Crystal & Symmetry & Method & Result \\
\hline
Fe-Pt compound FePt$_{2}$ & No. 63 & DFT-r2SCAN & average QTAIM atomic volume of Fe 9.9 Å^3; average QTAIM atomic volume of Pt 16.7 Å^3 \\
Sr3TiO5 & I4/mcm & DFT-r2SCAN & average QTAIM atomic volume of Sr 16.7 Å^3; average QTAIM atomic volume of Ti 8.0 Å^3; average QTAIM atomic volume of O 15.6 Å^3 \\
Sr-Al compound Sr$_{2}$Al & No. 139 & DFT-r2SCAN & average QTAIM atomic volume of Sr 28.8 Å^3; average QTAIM atomic volume of Al 59.2 Å^3 \\
C$_{12}$H$_{26}$Cl$_{4}$N$_{2}$O$_{2}$Pt & No. 2 & r²SCAN+rVV10 & average QTAIM atomic volume of N 12.8 Å^3; average QTAIM atomic volume of H 6.6 Å^3; average QTAIM atomic volume of Pt 13.7 Å^3; average QTAIM atomic volume of C 8.6 Å^3; average QTAIM atomic volume of O 13.0 Å^3; average QTAIM atomic volume of Cl 30.3 Å^3 \\